Calculated properties

r²SCAN gives Sr<sub>2</sub>PtSnO<sub>6</sub> (space group P2<sub>1</sub>/c) a shear modulus of 71.1 GPa, a modulus of elasticity of 187 GPa, a Poisson's ratio of 0.32, a calculated density of 7.57 g/cm3, a modulus of hydrostatic compression of 168 GPa and a universal anisotropy of 0.18.
r2SCAN+rVV10 predicts that SrLa<sub>2</sub>Se<sub>3</sub> (space group P-3m1) has an imaginary part of the interband dielectric function at 0.5 eV of 13, an imaginary part of the interband dielectric function at 0.75 eV of 6.3, an imaginary part of the interband dielectric function at 1 eV of 28, an imaginary part of the interband dielectric function at 1.25 eV of 8.2, an imaginary part of the interband dielectric function at 1.5 eV of 3.6 and an imaginary part of the interband dielectric function at 2 eV of 2.4.
r²SCAN gives Cr2Rh3Pt3 (space group Pmmm) a nearest-neighbour bond length d(Cr–Rh) of 2.69 Å and a nearest-neighbour bond length d(Rh–Pt) of 2.70 Å.
r2SCAN+rVV10 gives Rb2NiWS4 (space group Fddd) a magnitude of the S quadrupole coupling constant of 5.05 MHz and a highest-frequency S NQR line of 2.64 MHz.
r²SCAN predicts that IrZn<sub>2</sub>Al (space group I4/mmm) has a bare conduction-electron plasma energy E<sub>p</sub> of 5.97 eV, a minimum unscreened ħω_p over polarizations of 4.44 eV, an energy of the lowest plasmon mode of 16.98 eV, a solar absorptance of an opaque sample of 48 %, a luminous transmittance of a 10 nm thick film of 31 % and a width of the energy range where the principal components of Re ε differ in sign of 0.12 eV.
r2SCAN+rVV10 predicts that Na<sub>2</sub>Mn<sub>2</sub>VTe<sub>6</sub> (space group C2/m) has an on-site magnetic moment m_Mn of 3.89 μ_B and an on-site magnetic moment m_V of 2.16 μ_B.
r²SCAN predicts that TaVMo<sub>6</sub> (space group Cmmm) has a bulk modulus of 256 GPa.
r²SCAN predicts that La<sub>2</sub>Ni<sub>3</sub>IrGe<sub>4</sub> (space group P-4m2) has a stiffness matrix element C<sub>11</sub> of 215 GPa, a stiffness matrix element C<sub>12</sub> of 64.7 GPa, a stiffness matrix element C<sub>13</sub> of 101 GPa, a stiffness matrix element C<sub>33</sub> of 192 GPa, a stiffness matrix element C<sub>44</sub> of 81.5 GPa and a stiffness matrix element C<sub>66</sub> of 41.2 GPa.
r2SCAN+rVV10 predicts that Y<sub>6</sub>As<sub>2</sub>PTe<sub>3</sub> (space group C2/m) has a shear modulus of 48.7 GPa, a modulus of elasticity of 120 GPa, a Poisson's ratio of 0.24, a calculated density of 5.76 g/cm3, a modulus of hydrostatic compression of 75.8 GPa and a universal anisotropy of 0.86.
r²SCAN gives Ca<sub>6</sub>Ag<sub>2</sub>Zn (space group Fmmm) a zz component of the Ag electric-field-gradient tensor in its principal axis system of 0.53 ×10²¹ V/m², an Ag quadrupolar asymmetry parameter η<sub>Q</sub> of 0.03, a zz component of the Zn electric-field-gradient tensor in its principal axis system of -0.32 ×10²¹ V/m², a Zn quadrupolar asymmetry parameter η<sub>Q</sub> of 0.81, a magnitude of the Zn quadrupole coupling constant of 0.950 MHz and a highest-frequency Zn NQR line of 0.259 MHz.
r²SCAN gives Ta<sub>2</sub>RhAu (space group I4/mmm) a bare conduction-electron plasma energy E<sub>p</sub> of 6.02 eV, an energy of the lowest plasmon mode of 14.22 eV, a localised surface plasmon Q factor (−ε<sub>1</sub>/ε<sub>2</sub>) for 633 nm light of 0.35, a solar absorptance of an opaque sample of 36 %, a luminous transmittance of a 10 nm thick film of 20 % and a width of the energy range where the principal components of Re ε differ in sign of 0.00 eV.
r2SCAN+rVV10 gives InIBr2 (space group P-1) a zz component of the In electric-field-gradient tensor in its principal axis system of 0.83 ×10²¹ V/m², an In quadrupolar asymmetry parameter η<sub>Q</sub> of 0.48, a magnitude of the In quadrupole coupling constant of 15.5 MHz, a highest-frequency In NQR line of 2.53 MHz, a zz component of the I electric-field-gradient tensor in its principal axis system of -46.0 ×10²¹ V/m² and an I quadrupolar asymmetry parameter η<sub>Q</sub> of 0.36.
r²SCAN predicts that TlFeVSe3 (space group P21/m) has a number of electrons in occupied 6s states per Tl atom of 1.9, a barycentre of the filled part of the Tl 6s band referenced to the valence band edge E<sub>v</sub> of -5.10 eV, a number of electrons in occupied 6p states per Tl atom of 1.0, a number of electrons in occupied 3d states per Fe atom of 6.4, a barycentre of the filled part of the Fe 3d band referenced to the valence band edge E<sub>v</sub> of -3.60 eV and a number of electrons in occupied 3d states per V atom of 3.8.
r2SCAN shifted to the HSE06 gap gives K4YAc3O8 (space group R-3m) a long-wavelength limit of the optical refractive index n<sub>∞</sub> of 1.83, an ε<sub>∞</sub> of 3.34, a 589 nm refractive index of 1.86, a long-wavelength Δn of 0.076, a double refraction for 589 nm light of 0.083 and an Abbe number of 36.
r2SCAN+rVV10 predicts that Th<sub>2</sub>Se<sub>3</sub> (space group Pnma) has a N(E<sub>F</sub>) with SOC of 0.46 per eV per atom.
r²SCAN gives Zr<sub>2</sub>Ni<sub>4</sub>AlSi<sub>3</sub> (space group P-4m2) an imaginary part of the interband dielectric function at 3 eV of 15 and an imaginary part of the interband dielectric function at 5 eV of 9.3.